First-principles data

At the r²SCAN level, a free-standing 2.9 nm thick (110) film of Mo in Im-3m, no. 229 (13 layers of atoms, upper face decorated with ordered hydrogen adatoms (7.1 nm⁻²), J ∥ [001], T = 300 K) (remark: not checked against measurements) shows a ballistic conductance per width (Fermi level shifted by -0.2 eV) of 39.7 G₀/nm, a ballistic conductance per width (Fermi level shifted by -0.1 eV) of 40.8 G₀/nm, a ballistic conductance per width (Fermi level shifted by +0.1 eV) of 42.2 G₀/nm and a ballistic conductance per width (Fermi level shifted by +0.2 eV) of 44.3 G₀/nm.

At the r2SCAN on HSE06 geometries level, a substitutional Mg impurity (Mg_C) in diamond (C) (charge -1, spin 1/2, about C3v symmetry, nucleus: C with 4 C at 1.52 to 1.54 Å, 3.68 Å from the atom with the most spin, mean of 3 alike) (remark: in a test radical the isotropic part was over 25% off the all-electron value) shows an isotropic ¹³C hyperfine coupling a of 7.84 MHz and an axial ¹³C hyperfine coupling b (A∥ = a + 2b) of 1.63 MHz.